Q: What does PBE give for a two-dimensional crystal of ZnPb2O3 (remark: doubtful)?
A: The hole effective mass (harmonic mean over directions) is 0.795 m0.

Q: What does PBE give for CuInGeS4 (I-4) (-1.2% biaxial strain in the (001) plane)?
A: The hole effective mass (harmonic mean over directions) is 0.497 m0, the strain energy is 1.008 meV atom⁻¹ and the mean in-plane normal stress in the tension-positive convention is -0.489 GPa.

Q: What does r2SCAN give for Mg2ZrGeO6 (R3) (remark: doubtful)?
A: The hole effective mass (harmonic mean over directions) is 4.433 m0.

Q: What does LAK give for monoclinic MgSnO2 (P21/m, #11) (-1% [010] uniaxial strain)?
A: The hole effective mass (harmonic mean over directions) is 1.465 m0.